Computed values

Q: What does r²SCAN with half a core hole give for an O atom (neighbours Zn at 2.09 Å (which has 5 O), Ga at 2.11 Å (5 O), In at 2.14 Å (5 O), In at 2.18 Å (5 O)) in amorphous InGaZnO4 (defect-free, quenched sample 2, 1 eV broadening, energy scale calibrated to ZnO's measured peak) (remark: such values missed their lab check; a learned potential made the glass)?
A: The peak energy of the O K-edge absorption (5th of 5 peaks) is 545.1 eV.